Computed values

the gas-phase dissociative ionization e⁻ + SnHEt3 → SnHEt2⁺ + C2H5 + 2 e⁻ by B2GP-PLYP-D3(BJ)//ωB97X-D3(BJ) (remark: not checked against measurements) => thermochemical threshold at 0 K 9.19 eV
O2 at the Se site of a free-standing CdI2-type (1T) ZrSe2 monolayer by HSE06 hybrid DFT (remark: depends on the cell's size; the same atoms are lower as another defect; a lower bound, as the guest's own compounds aren't counted; not checked against measurements) => neutral-state formation energy, Zr-rich, relative to O2 gas for O -6.39 eV, neutral-state formation energy, Se-rich, relative to O2 gas for O -4.04 eV
6-cation-layer free-standing (10-10) slab of hexagonal wurtzite GaN (P63mc), ε_∥ = -2% (biaxial), no surface passivation by LDA on r2SCAN+rVV10 geometries (remark: not checked against measurements) => surface energy γ (mean of both faces, relative to the equally strained crystal) 2.06 J m⁻², energy relative to the bulk wurtzite (P63mc) phase without strain 343.0 meV per cation, energy of the equally strained crystal that it was cut from relative to the bulk wurtzite (P63mc) phase without strain 3.1 meV per cation, unsigned vacuum potential jump ΔV_vac between opposite faces 0.00 eV
zinc-blende gallium arsenide, point defect P_{As}, uncharged by HSE06 hybrid DFT => P–Ga distance to the 4 nearest Ga neighbors 2.39 Å, harmonic phosphorus–gallium stretch constant for the 4 closest gallium atoms 5.9 eV/Å²